Simulation summary

Within r2SCAN+rVV10, one Xe atom in silicon (amorphous, hydrogenated, 10 at.% H, cell formula H12Si108) (at one cell's lowest site, centred 2.55 Å from the nearest atom of the undisturbed glass, closest contact Xe to H 2.72 Å, at rest) (remark: a learned potential made the glass) is found to have a QTAIM charge of Xe of 0.01 e, a max. atomic displ. (host atoms) of 0.19 Å and an energy cost of deforming the glass of 0.07 eV. A Xe atom (no bond to the surface) of reacted XeF2 (split into Xe (with no bond to the surface) and 2 × F (on Al)) on adsorbate-free Al(111) (coverage 0.91 per nm²) was studied in r2SCAN on r2SCAN+rVV10 geometries (remark: other products may be lower), where its initial-state Bader charge of Xe (no core hole) equals 0.01 e, its atoms-in-molecules (AIM) charge on Xe with the core vacancy present and its charge counted equals 0.88 e and its adsorbate's uptake of Bader electrons in response to core ionisation (overstates the charge transfer) equals 0.19.